DFT results

Within PBEsol, monoclinic InZnSiN₃ in Cc, monoclinic is found to have a mean electron mass of 0.23 m_e.
Within PBEsol, the (11-20) face of trigonal Zn₃SSeTe in P3m1, trigonal (4.1 Å thick film) (remark: doubtful: it includes the strain energy of another functional's geometry) is found to have a surface energy of 0.27 J/m2.
Within WC, HfZrTi2Si4 in Pm is found to have a density of states within about 0.4 eV of the Fermi level of 0.359 states/eV per atom.
The (11-20) face of rhombohedral Ga₂NP in R3m, rhombohedral (7.0 Å thick film) was studied in PET-OMAD-S (machine-learned potential), where its surface energy equals 0.60 J/m2.